First-principles data

OFR2 gives tetragonal Ba$_2$NiO$_4$ (I4/mmm) (remark: doubtful: it includes the strain energy of another functional's geometry) a formation enthalpy of -2.03 eV/atom.